Simulation summary

Ba2ZrTiO6 (Amm2), (100)-plane biaxial strain: +2%, cell clamped out of plane / PBE / energy relative to the unstrained cell: 8.547 meV/atom / mean in-plane stress, positive in tension: 4.447 GPa
GaNbO4 (C2/m), +1.5% biaxial strain in the (010) plane, other dimensions held / PBEsol / energy relative to the unstrained cell: 6.277 meV/atom / mean in-plane stress, positive in tension: 5.618 GPa
Ge5C3 (P-43m), -1% uniaxial strain parallel to [001] / PET-OMat-S (machine-learned potential) / energy relative to the unstrained cell: 0.708 meV/atom / uniaxial stress, positive in tension: -1.627 GPa
osmium diantimonide (Pnnm), +2% uniaxial strain parallel to [100] / PET-OMat-S (machine-learned potential) / energy relative to the unstrained cell: 4.894 meV/atom / uniaxial stress, positive in tension: 3.578 GPa